| Compound | Symmetry | System | Functional | Lowest zone-center optical phonon frequency (negative if imaginary) [cm^-1] |
|---|---|---|---|---|
| tetragonal Hf4Zr4SiGe3 | I4mm | on the lattice of Zr4Ti4SiGe3 | GGA-PBEsol | 64.55 |